{"compound": "PdAu2Sn3", "space_group": "No. 167", "method": "v2-sregTM", "DOS near E_F (about ±0.4 eV) [states/eV per atom]": 0.369}